Computed values

AgSnMnTe₃ in P2₁/m, monoclinic, (010)-oriented surface, 8.1 Å thick film by HSE06 → work function 5.13 eV
Zr₂VCo₂Cu in C2/m, monoclinic by PBEsol+SOC → DOS near EF (about ±0.4 eV) 1.111 states/eV per atom
BaPdO₃ in C2/m, monoclinic by SOGGA → calculated min. direct gap 1.711 eV
La₂PtAl₆Si₄ in R3̄m, rhombohedral by MS1 → DOS near EF (about ±0.4 eV) 0.268 states/eV per atom